a free-standing (101) film of 6 cation layers cut from rutile (P42/mnm) GeO2, 2×1 cell, with 2 NH3 taken up on each face per 46 Å² cell / r²SCAN+rVV10 (remark: not checked against measurements) / effective CN in cation plane 1, numbered from the surface inward and averaged over both faces: 5.2 / effective CN in cation plane 2, numbered from the surface inward and averaged over both faces: 6.0 / effective CN in cation plane 3, numbered from the surface inward and averaged over both faces: 6.0
a free-standing (100) film of 8 cation layers cut from tetragonal (P42/nmc) Hf0.5Zr0.5O2, indexed on a 3.6 × 3.6 × 5.2 Å cell, Hf and Zr in alternate planes, with 1 × (O added as a peroxide) on each face per 37 Å² cell / r²SCAN+rVV10 (remark: not checked against measurements; it may have no barrier to the lower form; only metastable) / effective coordination number (ECN) in cation layer 1, counting from the face with higher E$_{vac}$: 5.7 / effective coordination number (ECN) in cation layer 2, counting from the face with higher E$_{vac}$: 7.2 / effective coordination number (ECN) in cation layer 3, counting from the face with higher E$_{vac}$: 7.1 / effective coordination number (ECN) in cation layer 4, counting from the face with higher E$_{vac}$: 6.8 / effective coordination number (ECN) in cation layer 5, counting from the face with higher E$_{vac}$: 6.7 / effective coordination number (ECN) in cation layer 6, counting from the face with higher E$_{vac}$: 7.0